First-principles data

clean α-Al2O3(0001) surface, C atom (bonded to 2 H, C and Al; C-C 1.54 Å, C-Al 2.00 Å) of intact adsorbed AlEt3, coverage 0.73 per nm² / PBEsol ΔSCF on r²SCAN+rVV10 geometries (remark: not checked against measurements; at best metastable, as a reacted form is lower) / core-level shift (CLS) of C 1s relative to carbon bonded to 2 H, one C and one Al in the free AlEt3 molecule: -1.12 eV
bare Ru(0001), C atom (in C12H10Mo; bonded to H, 2 C and Mo, and to Ru of the surface) of reacted Mo(C6H6)2 (split into C12H10Mo (on Ru) and 2 × H (on Ru)), coverage 0.99 per nm² / RPBE ΔSCF on r²SCAN+rVV10 geometries (remark: not checked against measurements; other products may be lower) / core-level C 1s binding-energy shift (relative to C bonded to H, 2 C and Mo in gaseous Mo(C6H6)2, after adding the adsorbate-free surface's work function): -0.86 eV
am-SiO2 with a surface OH concentration of 4.1 per nm², C atom (in C3H7ClSi; bonded to 2 H and 2 C) of the adsorbed product of the step O-H* + O-Si(nPr)Cl2* → (O)2Si(nPr)Cl* + HCl (earlier: Si(nPr)Cl3 binds at O-H and loses Cl as HCl), coverage 0.69 per nm² / HSE06 ΔSCF on r²SCAN+rVV10 geometries (remark: not checked against measurements; one small patch, and a learned potential made the glass; the surface is metastable, as it has a lower form; the product may have lower forms) / core-level C 1s binding-energy shift (relative to C bonded to 2 H and 2 C in gaseous Si(nPr)Cl3): -0.52 eV
clean Mo(110), C atom (bonded to H, 2 C and Hf; C-C 1.42 to 1.47 Å, C-Hf 2.47 Å) of intact adsorbed HfCp2Me2, coverage 0.89 per nm² / RPBE ΔSCF on r²SCAN+rVV10 geometries (remark: not checked against measurements; partly dissociated, with a bond stretched by over 18%; at best metastable, as a reacted form is lower) / core-level C 1s binding-energy shift (relative to C bonded to H, 2 C and Hf in gaseous HfCp2Me2, after adding the adsorbate-free surface's work function): -1.54 eV